film of P6_3/mmc InSe (0001) on P6_3mc InN (0001)A by r²SCAN+rVV10 → interfacial work of separation 0.677 J/m², shortest interatomic distance across the interface 1.82 Å
film of I-42d AgGaTe2 (110) on R-3 Ba2BiSbO6 (10-14), coincidence cell 2 by r²SCAN+rVV10 → interfacial work of separation 0.583 J/m², shortest interatomic distance across the interface 1.81 Å, interface dipole Δ -0.000139 eV
Ta-terminated ε-TaN-type TaN (0001) with an Ag (001) overlayer by r²SCAN+rVV10 → interfacial work of separation 3.51 J/m², work of adhesion (capped at twice the metal surface energy) 2.59 J/m², wetting angle 0 °, equilibrium interfacial distance d_0 2.18 Å
film of C2/c SrGa4O7 (100) on C2/m Ga2O3 (100) by r²SCAN+rVV10 → interfacial work of separation 1.46 J/m², shortest interatomic distance across the interface 1.94 Å, interface dipole Δ 1.25 eV
I41/amd TaBO4(100) on R-3m Ca2Pt3O8(0001) by r²SCAN+rVV10 → interfacial work of separation 0.735 J/m², shortest interatomic distance across the interface 2.40 Å, interface dipole Δ -0.308 eV
I41/amd ScVO4(100) on Imma MgB7(011) by r²SCAN+rVV10 → interfacial work of separation 1.41 J/m², shortest interatomic distance across the interface 1.44 Å, interface dipole Δ -0.0513 eV
R-3m KPrS2(10-11) on R-3m Bi2Te2Se(0001), fit 2 by r²SCAN+rVV10 → interfacial work of separation 0.220 J/m², shortest interatomic distance across the interface 3.24 Å, interface dipole Δ -0.723 eV
film of Fm-3m Ag (110) on C2/m Pt3Si (10-1) by r²SCAN+rVV10 → interfacial work of separation 2.48 J/m², shortest interatomic distance across the interface 2.70 Å, ΔΦ (Ag relative to Pt3Si) -0.970 eV